DFT results

MoNbW₄ (C2/m) by HSE06 => V/N 16 Å³/atom
La2Zn2PSbO2 (P4mm), +3% uniaxial strain along [100] by PBEsol => lowest Γ-point phonon frequency excluding acoustic modes (imaginary reported as negative) 58.32 1/cm
Sn2PbSi5 (P-42m) by PET-MAD-S 1.6 (machine-learned potential) (remark: without LO-TO splitting) => top zone-centre optical mode 423 1/cm
Nb3Mo (Fm-3m) by HSE06 => V/N 17 Å³/atom